DFT results

Crystal, System, Method, Remark, Isotropic component of the ¹⁷⁷Hf hyperfine tensor [MHz], Axial part (A∥ − A_iso)/2 of the ¹⁷⁷Hf hyperfine tensor [MHz]
monoclinic hafnium oxide, "(Sc_Hf–Nb_Hf) defect complex, charge -1, spin 1/2, about C1 symmetry, nucleus: Hf with 7 O at 2.05 to 2.26 Å, 3.29 Å from the atom with the most spin", PBEsol on HSE06 geometries, hardly checked against measurements for such a metal; the isotropic part lacks core polarization, 8.06, 0.33